Calculated properties

Compound & Space group & Functional & DOS within ~0.2 eV of E$_F$ [states/eV per atom] & Spin polarization ratio near the Fermi energy [%] & Largest local spin magnetic moment μ$_{spin}$ [μB] \\
\hline
VNbO4 & P-4m2 & WC & 0.243 & 82.22 & 1.722 \\